r2SCAN gives rhombohedral rubidium gold bromide (Rb2AuBr) [R-3m] a lowest optical phonon at the zone centre (negative if imaginary) of 49.04 cm⁻¹.